HSE06 predicts that the (Cd_Ga–Si_Ga) defect complex in gallium nitride (charge +1, spin 1/2, about C1 symmetry, nucleus: Ga with 4 N at 1.93 to 1.95 Å, 1.95 Å from the atom with the most spin, the lower in isotropic coupling's size of 2 such) (remark: the isotropic part lacks core polarization) has an isotropic ⁶⁹Ga hyperfine coupling a of -85.0 MHz and an axial ⁶⁹Ga hyperfine coupling b (A∥ = a + 2b) of 1.26 MHz.